Simulation summary

## cubic Cr3Ge (Pm-3n), -3% biaxial strain parallel to (001)
SG4 results
density of electronic states g(E) within roughly 0.2 eV on either side of the Fermi level: 0.718 states/eV per atom
energy relative to the unstrained structure: 39.04 meV atom⁻¹
average in-plane stress (σxx + σyy)/2 (tensile > 0): -18.55 GPa

## orthorhombic W2AgRh (Pmm2)
HSE06 results
isotropic aggregate VS: 2.491 km s⁻¹
θD from the mean sound velocity: 336.1 K